First-principles data

Within DFT (r2SCAN), tetragonal EuOs2P2 (I4/mmm) is found to have a proportion of the equilibrium crystal habit covered by {001} faces of 18.7 %.

tetragonal Zr3As (P42/n) was studied in DFT (r2SCAN), where its proportion of the equilibrium crystal habit covered by {001} faces equals 3.8 %.

Within DFT (r2SCAN), tetragonal Hf3Ge2 (P4/mbm) is found to have a proportion of the equilibrium crystal habit covered by {001} faces of 0.1 %.

tetragonal Cu3VS4 (I-42m) was studied in r²SCAN+rVV10 (remark: with most of the surface rearranged), where its proportion of the equilibrium crystal habit covered by {001} faces equals 24 %.

Cd2SnSiP4 (I-4) was studied in r²SCAN+rVV10, where its proportion of the equilibrium crystal habit covered by {001} faces equals 1.1 %.

Within DFT (r2SCAN), tetragonal Ba7Bi3O2 (I4/mmm) is found to have a proportion of the equilibrium crystal habit covered by {001} faces of 29.4 %.

KIn2Ga2 (I4/mmm) was studied in r²SCAN+rVV10, where its proportion of the equilibrium crystal habit covered by {001} faces equals 2.8 %.